{"formula": "H3PO4-facilitated water attack on cluster-modeled SiO2 (SiF3-OSiF3) with Si-O bond rupture in an aqueous medium", "case": "microsolvated by 3 extra waters, 1 mol/L etchant, associative route", "xc": "ωB97M-V/SMD//B3LYP-D4", "remark": "this method missed its lab check", "gas-phase electronic contribution to the activation free energy at 25 °C [kJ/mol]": 4.6, "solvation contribution to the Gibbs free energy of activation (implicit solvent, 25 °C) [kJ/mol]": -34.9, "zero-point correction to the Gibbs free energy barrier at 25 °C [kJ/mol]": 3.5, "thermal enthalpy contribution to ΔG‡ at 25 °C [kJ/mol]": 2.1, "entropy term (-TΔS) of the free energy barrier at 25 °C [kJ/mol]": 54.5}
{"formula": "the reaction TaCp(CO)4* + H* → Ta(CO)4* + CpH* on N-terminated ε-TaN(10-11)", "xc": "r2SCAN+rVV10//rev-vdW-DF2", "remark": "the same calculation in rev-vdW-DF2 missed its lab check; only an estimate, as no saddle converged", "Ea relative to separately adsorbed reactants [eV]": 0.95}
{"formula": "amorphous mixed oxide of indium, gallium and zinc in the atomic proportions 5:1:3", "case": "In atom (bonded to 4 O; to 5 O without the defect; 2.56 Å from the defect) at an O vacancy (charge +2; the missing O was bonded to 2 In and 2 Zn; nearest metals In at 2.1 Å, Zn at 2.2 Å, In at 2.6 Å, Zn at 2.8 Å and In at 3.4 Å)", "xc": "LAK on r2SCAN geometries", "remark": "such values missed their lab check, which had only other elements; a learned potential made the glass", "quadrupole coupling constant C_Q of ¹¹⁵In [MHz]": 268}
{"formula": "alpha-BeO", "case": "B substituting for Be next to F substituting for O, charge -1, C1 symmetry, atom: the defect's B, with 2 O and 2 Be as neighbours", "xc": "r2SCAN meta-GGA", "single-atom spring constant k_max along the stiffest direction with all other atoms clamped [eV/Å²]": 30.8, "on-site force constant along the intermediate principal axis (all other atoms fixed) [eV/Å²]": 16.6, "minimum principal value of the onsite force-constant tensor Φii (all other atoms clamped) [eV/Å²]": 11.7}
{"formula": "a-InGaO (In:Ga = 1:1)", "case": "O atom (bonded to 2 In and 1 Ga; 3.59 Å from the defect) at interstitial H (charge +1; as a hydroxyl; nearest metals Ga at 2.4 Å, Ga at 2.5 Å, Ga at 2.5 Å, Ga at 2.6 Å and In at 3.2 Å)", "xc": "LAK on r2SCAN geometries", "remark": "such values missed their lab check; a learned potential made the glass", "NQCC C_Q for ¹⁷O [MHz]": 3.14}
{"formula": "one Cl atom on free-standing monolayer 1H-MoS2 with two S vacancies, one in each face and as close as they can be", "xc": "r2SCAN+rVV10", "remark": "bonds of the sheet break open", "ZPVE correction to the penetration barrier from the adsorption site [eV]": 0.00}
{"formula": "zinc blende ZnS", "case": "Ba substituting for Zn", "xc": "r2SCAN with HSE06 band edges", "remark": "a charge may not be stable", "highest stable charge state [e]": 2}
{"formula": "BeO:Mg (16.7 cat%), layered hexagonal structure with the layers fixed flat", "case": "stress-free, Be40Mg8O48 SQS supercell, one configuration", "xc": "HSE06 on r2SCAN+rVV10 geometries", "remark": "this method missed its lab check", "computed band-gap energy (counting any defect levels) [eV]": 6.98}
{"formula": "solution-phase oxidation by HO2⁻ of the Si–Si linkage in SiH2(SiH3)–SiH3 (a cluster mimicking silicon, with water as solvent)", "case": "multistep oxidation in 1 M etchant with 4 extra explicit solvent waters", "xc": "ωB97M-V/C-PCM//B3LYP-D4", "remark": "this method missed its lab check", "ΔG‡(25 °C, largest rise from reactants or any earlier minimum) [kJ/mol]": 48.3, "log10 of the reaction rate per bond in 1/s from the Eyring equation at 25 °C with 1 M etchant": 4.3}
{"formula": "vapor-phase conversion of SnCl2 and CH3 into SnCl and CH3Cl by an abstraction mechanism", "xc": "r2SCAN-D4//ωB97X-D3(BJ)", "remark": "the same calculation in ωB97M-V missed its lab check on activation energies; the saddle lies below the separated products", "Δ‡H at 298 K (doublet PES, referenced to separated reactants) [kJ/mol]": 49.3}
{"formula": "amorphous In-Zn oxide (In:Zn = 5:1)", "case": "In atom (bonded to 6 O; 3.62 Å from the defect) at an O vacancy with one H 2.1 Å away (charge -1; as H on metal; the missing O was bonded to 3 In; the metals nearest to the vacant site are In at 1.7 Å, In at 1.8 Å, In at 2.2 Å, In at 3.6 Å and In at 3.9 Å)", "xc": "r2SCAN meta-GGA", "remark": "such values missed their lab check, which had only other elements; a learned potential made the glass; the structure isn't a minimum in HSE06; metals trap two of the electrons, and in HSE06 such forms are almost never as stable as charge +1; the sign means little, as η is near 1", "quadrupole coupling constant C_Q of ¹¹⁵In [MHz]": -219, "asymmetry parameter η of the electric field gradient tensor": 0.93}
{"formula": "vapor-phase ligand metathesis of SiF4 with BBr3 giving SiBrF3 and BBr2F", "xc": "CCSD(T)//ωB97X-D3(BJ)", "remark": "not checked against measurements; its basis overbinds saddles with such heavy atoms, so the barrier is probably too low", "activation enthalpy at 298 K relative to the separated reactants on the singlet surface [kJ/mol]": 126.0}